## Mo3Y2O12 (No. 113)
r2SCAN results
stiffness coefficient c11: 115 GPa
stiffness coefficient c12: 46.2 GPa
stiffness coefficient c13: 39.8 GPa
stiffness coefficient c33: 113 GPa
stiffness coefficient c44: 29.8 GPa
stiffness coefficient c66: 35.0 GPa